According to r2SCAN, against HSE06's band edges, interstitial H in MgTa2N4 in Cmcm has a formation energy of interstitial H⁺ with the Fermi level at the valence band maximum of -0.50 eV.
According to r2SCAN+rVV10, against HSE06's band edges, an interstitial H atom (H_i) in Bi2Te3 in C2/m has a formation energy of interstitial H⁺ with the Fermi level at the valence band maximum of 0.69 eV.